First-principles data

SrAu2O4 (I41/a), temperature: 300, mass of: Sr, mass: 300.0 by Boltzmann equation in r2SCAN, with Sr's mass set to 300 -> relative coherence contribution to the lattice thermal conductivity at 300 K (BTE, r2SCAN, one element's mass changed) 1.75 %, r2SCAN BTE 4ph share of heat-carrying phonon scattering at T = 300 K with mass substitution on one element 5.9 %, phonon MFP at 50% κL accumulation at 300 K from the r2SCAN BTE with the atomic mass of one element modified 80.3 nm, BTE-calculated LTC along the a axis at 300 K using r2SCAN with one element assigned a different mass 9.48 W m-1 K-1, κl,b (300 K, BTE, r2SCAN, mass substitution on one element) 9.48 W m-1 K-1, κph ∥ c (300 K, phonon BTE, DFT-r2SCAN, modified mass for one element) 11.57 W m-1 K-1
Zr8Sn (I4/mmm, No. 139) by the Boltzmann equation for a metal (r2SCAN, scaled by Ziman's formula, with PBEsol's spin-orbit correction) -> phonon-limited resistivity at 77 K from the Ziman formula (r2SCAN, including any spin-orbit correction) 16.42 uOhm cm
WAl5 (P6_322, No. 182) by DFT-r2SCAN -> ρ_calc 5.84 g/cm³, signed distance to the hull of all other phases (positive above) -25 meV atom⁻¹, atomization energy per atom 4.50 eV atom⁻¹, DOS at EF 0.15 per eV per atom; vs experiment: WAl5 (δ, hexagonal, P63): density 5.71 g/cm³ (X-ray)
Hf3O3N2 (Cmcm, No. 63) by Boltzmann equation in r2SCAN -> fractional contribution of intermode tunnelling to κph at T = 300 K from the phonon Boltzmann equation in r2SCAN 2.07 %, r2SCAN Boltzmann-transport lattice thermal conductivity anisotropy (highest/lowest direction) at 300 K 1.41, lattice thermal conductivity along the least conductive direction at 300 K (BTE, r2SCAN) 12.46 W m-1 K-1, mean phonon Γ/ω at 300 K (r2SCAN BTE) 1.38 %, directionally averaged lattice thermal conductivity κL at 300 K from the r2SCAN phonon BTE 15.55 W m-1 K-1, direction-averaged κL (r2SCAN, 300 K, 20 nm grains) 4.47 W m-1 K-1